Calculated properties

monoclinic CsRbAu2Cl2F4 [Cm, monoclinic] was studied in HSE03, where its calculated energy band gap equals 2.46 eV.